Computed values

HSE06 ΔSCF on r²SCAN+rVV10 geometries run on hydrogen-passivated Si(100)-2×1 surface with a single H on every dimer atom, surface Si atom (bonded to H and 2 Si, and to Cl of the adsorbate; level with the adsorbate-free surface's top heavy atom) beside reacted SOCl2 (split into ClOS (on Si) and Cl (on Si)), adsorbate coverage of 0.85 per nm² (remark: its lab check passed, but had no case like this; other products may be lower) finished: Si 2p3/2 binding energy (referenced to the vacuum level of the adsorbate-free surface, calibrated to one measured line) = 105.08 eV, Si 2p3/2 core-level shift with respect to the substrate line = 1.17 eV